First-principles data

In experiments on LiTaO3 (R3c), the refractive index is 2.18, the electronic permittivity is 4.5 (single crystal, in the basal plane, 300 K, infrared reflectivity fit) and the size of the birefringence is 0.002 (stoichiometric, negative sign). With r2SCAN shifted to the HSE06 gap, we obtain for LiTaO3 (lithium tantalum oxide) (Cmcm, orthorhombic) a refractive index extrapolated to infinite wavelength of 2.12, a high-frequency dielectric constant of 4.49, a 589 nm refractive index of 2.18, a long-wavelength birefringence of 0.037, a birefringence (λ = 589 nm) of 0.043 and an Abbe number Vd of 25.